Simulation summary

Task: estimate the HSE06 result for a Si-for-Ga substitution next to a vacant Ga site (SiGa–VGa) in wurtzite gallium mononitride (charge -1, spin 1/2, about C1 symmetry, nucleus: Ga with 4 N at 1.92 to 1.96 Å, 1.92 Å from the atom with the most spin, the lower in isotropic coupling's size of 2 such) (remark: the isotropic part lacks core polarization).
Answer: ⁶⁹Ga A-tensor eigenvalue of least magnitude -100 MHz, middle principal value of A(⁶⁹Ga) by magnitude -103 MHz and ⁶⁹Ga principal hyperfine coupling constant (largest in magnitude) -103 MHz